According to BLYP, Zr7W6O30 [P3] has a heat of formation of -2.95 eV atom⁻¹.
At the MACE-MPA-0 (machine-learned potential) level, FeCo3Pd [P1] (P1 order) shows a heat of formation of 0.05 eV atom⁻¹.
According to HSE06 hybrid DFT, Cs₂SrSe₂O₈ [R-3m] has a heat of formation of -1.59 eV atom⁻¹.
According to MACE-MPA-0+D3(BJ) (machine-learned potential), TeSbCl [P3m1] has a heat of formation of -0.53 eV atom⁻¹.
At the DFT-LDA level, V₅Ru [P4/mmm] (remark: doubtful: it includes the strain energy of another functional's geometry) shows a heat of formation of -0.17 eV atom⁻¹.
At the r2SCAN+SOC level, Ti₄CdSiC₂ [P-6m2] shows a heat of formation of -0.78 eV atom⁻¹.
According to AM05, TiNb₂PtCu₆ [P4mm] has a heat of formation of -0.06 eV atom⁻¹.
At the SevenNet-0 (machine-learned potential) level, HfCu₅Au₄ [C2/m] shows a heat of formation of -0.15 eV atom⁻¹.
At the DFT (PBEsol) level, SrNb₂Se₆ [P-31m] shows a heat of formation of -0.86 eV atom⁻¹.
At the RPA@r2SCAN level, RhNi [I4₁/amd] shows a heat of formation of 0.03 eV atom⁻¹.
According to DFT (PBEsol), CoIr₄Fe₃ [I4/mmm] (remark: doubtful) has a heat of formation of -0.02 eV atom⁻¹.
According to DFT-LDA, Zr2N2Te [P63/mmc] (remark: doubtful: it includes the strain energy of another functional's geometry) has a heat of formation of -1.71 eV atom⁻¹.
According to rSCAN, Zn₅CdGeO₈ [Immm] has a heat of formation of -1.57 eV atom⁻¹.
According to PET-OMat-S (machine-learned potential), Ta2Hf3CrN6 [C2/m] has a heat of formation of -1.08 eV atom⁻¹.
According to GAM, In₄SbTe₃S [Cm] (remark: doubtful: it includes the strain energy of another functional's geometry) has a heat of formation of -0.02 eV atom⁻¹.
At the HSE06 hybrid DFT level, ScNi₂Si₃ [I4/mmm] (remark: doubtful: it includes the strain energy of another functional's geometry) shows a heat of formation of -0.70 eV atom⁻¹.
According to HSE06 hybrid DFT, SrVFeP2 [I-4m2] (remark: doubtful: it includes the strain energy of another functional's geometry) has a heat of formation of -0.95 eV atom⁻¹.
According to WC, Ti2TaRh [Ama2] (remark: doubtful: it includes the strain energy of another functional's geometry) has a heat of formation of -0.42 eV atom⁻¹.
According to RPA@PBEsol, CrMoB2 [Amm2] (remark: doubtful: it includes the strain energy of another functional's geometry) has a heat of formation of -0.48 eV atom⁻¹.
According to r2SCAN meta-GGA, MnMgGe [I4mm] has a heat of formation of 0.03 eV atom⁻¹.
According to MACE-MPA-0 (machine-learned potential), MgSnS3 [C2/c] has a heat of formation of -0.73 eV atom⁻¹.
According to r2SCAN meta-GGA, rock-salt gallium antimonide has a heat of formation of 0.06 eV atom⁻¹. As measured, GaSb (zincblende, F-43m) has a formation enthalpy of -43.9 kJ/mol, or -0.227 eV/atom (300 K).
At the MACE-MPA-0 (machine-learned potential) level, Ba4Hf3O10 [I4/mmm] shows a heat of formation of -3.43 eV atom⁻¹.
At the DFT (PBEsol) level, Cu₆CoNi [P-6m2] shows a heat of formation of 0.05 eV atom⁻¹.
At the DFT-LDA level, CuSn2Te3 [Immm] (remark: doubtful: it includes the strain energy of another functional's geometry) shows a heat of formation of -0.07 eV atom⁻¹.
According to SevenNet-l3i5 (machine-learned potential), CdZnSSe [Pmm2] has a heat of formation of -0.69 eV atom⁻¹.
According to DFT (PBEsol), IrCo6Ti5 [Cmmm] has a heat of formation of -0.42 eV atom⁻¹.
At the DFT (PBEsol) level, Cs₂CaSnO₄ [P2/m] shows a heat of formation of -1.91 eV atom⁻¹.
At the DFT (PBEsol) level, Au2InBi3 [P4/mmm] shows a heat of formation of 0.05 eV atom⁻¹.
At the DFT (PBEsol) level, Ru4Ni5 [I4/m] shows a heat of formation of 0.22 eV atom⁻¹.
At the PET-OMat-S (machine-learned potential) level, Sn₄Mg₄Te₃Se₅ [Cmm2] (remark: doubtful: it includes the strain energy of another functional's geometry) shows a heat of formation of -0.66 eV atom⁻¹.
At the HSE06 hybrid DFT level, KTlCdZrS₄ [I222] shows a heat of formation of -1.10 eV atom⁻¹.